Computed values

compound & symmetry & system & method & lattice constant a [Å] & lattice constant b [Å] & lattice constant c [Å] & density [g/cm³] & mean distance to the nearest neighbour [Å] & shortest distance from Br to its first shell of neighbours [Å] \\
\hline
RbLiBr2 & Immm & at 1.5 GPa & r²SCAN & 4.194 & 7.300 & 15.30 & 3.576 & 2.696 & 2.454 \\